First-principles data

barium hexafluorotitanate (BaTiF6) [R-3m], +1.2% uniaxial strain along [11-20] by GGA-PBEsol → V/N 14.2 Å^3/atom
MgPt5 [Cmmm], +1.5% uniaxial strain along [100] by r²SCAN → unit-cell parameter a 3.998 Å, lattice parameter b 11.85 Å, lattice parameter c 3.868 Å, ρ 18.12 g/cm3, mean distance to the closest neighbouring atom 2.747 Å, d_min(Pt–first shell) 2.720 Å
chalcopyrite silver aluminium telluride by HLE16 → average high-frequency dielectric constant 6.185, direction-averaged n(0) 2.487
diboron trisulfide (B2S3) [Cmc2_1] by LDA → average high-frequency dielectric constant 7.272, direction-averaged n(0) 2.697